Calculated properties

Zr$_{4}$InGeN$_{2}$ in P$\bar{6}$m2, no. 187, neutral Ge-on-In antisite defect, 32-atom cell, from the pure elements
functional: DFT (PBEsol)
formation energy: 0.0 eV

IrAlF$_{6}$ in R$\bar{3}$, no. 148, neutral vacancy on the Ir sublattice, 32-atom cell, from the pure elements
functional: DFT (r2SCAN)
formation energy: 4.5 eV

Zr8CO3 in C2/m, neutral O vacancy (site 1 of 2), 36-atom cell, from the pure elements
functional: MACE-MPA-0 (machine-learned potential)
formation energy: 5.4 eV

Mg$_{6}$In$_{2}$N in Fm$\bar{3}$m, no. 225, neutral vacancy on the In sublattice, 72-atom cell, from the pure elements
functional: r²SCAN+D3(BJ)-ATM
formation energy: 1.0 eV

Nb5TiC6 in C2/m, neutral Nb vacancy (site 3 of 3), 36-atom cell, from the pure elements
functional: hybrid DFT (HSE06)
remark: doubtful: it includes the strain energy of another functional's geometry
formation energy: 5.6 eV

Ga4Al3Sb7 in R3, neutral Al-on-Sb antisite (next to 1 Al and 3 Ga), 28-atom cell, from the pure elements
functional: BLYP
remark: doubtful: it includes the strain energy of another functional's geometry
formation energy: 1.1 eV

Ti$_{3}$TaWC$_{5}$ in R3m, no. 160, neutral vacancy on the C sublattice (site 2 of 5), 40-atom cell, from the pure elements
functional: PET-OMat-S (machine-learned potential)
formation energy: 0.6 eV

RuIrCu2Al8 in P422, neutral Ir vacancy, 48-atom cell, from the pure elements
functional: DFT (r2SCAN)
formation energy: 2.6 eV